We ran HSE06 on a neutral chlorine-site vacancy in cubic cesium sodium iron chloride (30-atom cell, chemical potentials of the pure elements) (remark: doubtful: it includes the strain energy of another functional's geometry) and found that its formation energy is 1.63 eV.

When a neutral Hf vacancy in HfAuAg in I4mm (27-atom cell, from the pure elements) is calculated with BEEF-vdW, the formation energy is 0.70 eV.

When neutral antisite gallium on the antimony sublattice in Ga2 Sb1 Zr5 in Fmmm, no. 69 (32-atom cell, chemical potentials of the pure elements) is calculated with MACE-MPA-0 (machine-learned potential), the formation energy is 0.93 eV.

When a neutral hydrogen interstitial defect in lutetium sesquitelluride in Fddd, no. 70 (40-atom host supercell, Te-rich regime) is calculated with PET-OMat-S+D3(BJ) (machine-learned potential), the formation energy is 0.94 eV.

When a neutral Ga-on-In antisite (site 3 of 3) in In3Ga2Al3As8 in Cm (48-atom cell, from the pure elements) is calculated with r2SCAN+rVV10 (remark: doubtful: it includes the strain energy of another functional's geometry), the formation energy is -0.24 eV.

We ran PBEsol on a neutral nitrogen interstitial defect in Ca2 Ga3 Mn1 Pt4 in P$\bar{4}$m2, no. 115 (30-atom cell, chemical potentials of the pure elements) and found that its formation energy is 0.37 eV.

We ran r²SCAN on a neutral platinum-site vacancy (site 3 of 4) in Bi1 Hf2 Pt9 in P4/mmm, no. 123 (24-atom cell, chemical potentials of the pure elements) and found that its formation energy is 1.97 eV.

We ran rev-vdW-DF2 on a neutral tellurium-site vacancy (site 2 of 2) in ordered WS$_{1.5}$Te$_{0.5}$ in P3m1, no. 156 (36-atom cell, chemical potentials of the pure elements) and found that its formation energy is 1.40 eV.

We ran WC on neutral antisite tantalum on the ruthenium sublattice (next to 10 Ru and 2 Ta) in Ru5 Ta1 in C2/c, no. 15 (36-atom host supercell, Ru-rich regime) (remark: doubtful: it includes the strain energy of another functional's geometry) and found that its formation energy is 0.02 eV.

When a neutral yttrium-site vacancy in P1 Se1 Y1 Zr1 in R3m, no. 160 (28-atom cell, chemical potentials of the pure elements) is calculated with BLYP (remark: doubtful: it includes the strain energy of another functional's geometry), the formation energy is 2.17 eV.

When a neutral Mg vacancy (site 3 of 3) in Mg5Pt6Ni in Immm (36-atom cell, from the pure elements) is calculated with PET-OMat-S (machine-learned potential), the formation energy is 2.62 eV.

We ran r2SCAN+rVV10 on a neutral copper-site vacancy (site 2 of 3) in tricopper silicide in C2/m, no. 12 (32-atom host supercell, Cu-rich regime) (remark: doubtful: it includes the strain energy of another functional's geometry) and found that its formation energy is 0.83 eV.

When a neutral As vacancy (8-fold site) in K7TaAs4 in Pmn21 (24-atom cell, from the pure elements) is calculated with TM (remark: doubtful: it includes the strain energy of another functional's geometry), the formation energy is 3.31 eV.

When a neutral gallium self-interstitial in ordered Ga$_{0.375}$Al$_{0.625}$As in Cm, no. 8 (64-atom cell, chemical potentials of the pure elements) is calculated with HSE06 (remark: doubtful: it includes the strain energy of another functional's geometry), the formation energy is 3.49 eV.

We ran SevenNet-0 (machine-learned potential) on a neutral tungsten-site vacancy in Mn2 W1 in Fd$\bar{3}$m, no. 227 (24-atom host supercell, W-rich regime) and found that its formation energy is 3.16 eV.

When a neutral antimony-site vacancy (5-fold site) in Ca1 Pd4 Sb3 Sr2 in P$\bar{4}$m2, no. 115 (30-atom cell, chemical potentials of the pure elements) is calculated with OFR2 (remark: doubtful: it includes the strain energy of another functional's geometry), the formation energy is 2.70 eV.